Within PBE, GeCSi10 [Cm] ([010], [001] shear strain component = +2.25%) is found to have an energy relative to the unstrained cell of 1.511 meV/atom and a shear stress of 1.137 GPa.
Ni6TaGeSi [P-6] was studied in PW91, where its volume equals 12.3 Å³ per atom.